compound	space group	case	functional	substitution energy [eV]
ScPd₂Cu	P4/mmm, no. 123	Ag replacing Cu, 1/8 substitution	HSE06	0.19